Mo2V3NbSi2 in Pmm2, No. 25 by HISS => DOS within ~0.2 eV of EF 0.293 states/eV per atom
Rh8Ge in I4/mmm, No. 139, (110) biaxial strain, ε = +3% by r2SCAN+rVV10 => DOS within ~0.2 eV of EF 1.348 states/eV per atom
Ni4CoMn in Pmmm, No. 47 by r2SCAN => DOS within ~0.2 eV of EF 0.838 states/eV per atom, spin polarization around the Fermi energy -63.29 %, highest spin magnetic moment among all atomic sites 3.607 μ_B
Sn3SSe2Te3 in P3m1, No. 156 by rev-vdW-DF2 => DOS within ~0.2 eV of EF 0.426 states/eV per atom
CuAg9 in Pmmm, No. 47 by PBEsol (remark: doubtful: the k-mesh, or the interpolation on it, may be too coarse) => DOS within ~0.2 eV of EF 0.254 states/eV per atom
Zn2Fe4HfGe in P4/mmm, No. 123 by r2SCAN => DOS within ~0.2 eV of EF 0.711 states/eV per atom, spin polarization around the Fermi energy -54.49 %, elastic stiffness coefficient c11 231.2 GPa, elastic stiffness coefficient c12 0.59 GPa, elastic stiffness coefficient c13 102.6 GPa, elastic stiffness coefficient c33 187.4 GPa
L21 FeCo2Ge by r2SCAN => DOS within ~0.2 eV of EF 0.154 states/eV per atom, average electron speed at the Fermi level 9.837 10⁵ m/s, spin polarization around the Fermi energy 96.78 %, G_Hill 102.2 GPa, Hill-averaged Young's modulus 264.0 GPa, elastic stiffness coefficient c11 299.4 GPa
Ti3Te in Pm-3n, No. 223, +2% uniaxial deformation along [001] by MS-PBEl => DOS within ~0.2 eV of EF 1.453 states/eV per atom, ΔE vs. the undeformed cell 3.872 meV/atom, σ (uniaxial, tension positive) 3.547 GPa
Ti6CuGa2 in P-62m by PBEsol => DOS within ~0.2 eV of EF 1.103 states/eV per atom
PdHfZr2Si4 in Pm, No. 6, +3.6% strain along [100], no Poisson relaxation by revTPSS => DOS within ~0.2 eV of EF 0.532 states/eV per atom
Cd2Pt2Mg3 in R-3m, No. 166, at the lattice parameters of Mg3Pt2In2 by PBEsol => DOS within ~0.2 eV of EF 0.359 states/eV per atom, G_Hill 18.58 GPa, Hill-averaged Young's modulus 52.00 GPa, elastic stiffness coefficient c11 137.7 GPa, elastic stiffness coefficient c12 109.5 GPa, elastic stiffness coefficient c13 51.63 GPa
TlZn4Cu5 in P4/mmm, No. 123 by HISS => DOS within ~0.2 eV of EF 0.198 states/eV per atom